DFT results

- MgRuGe (space group I4mm): r²SCAN+rVV10 volume 15 Å³/atom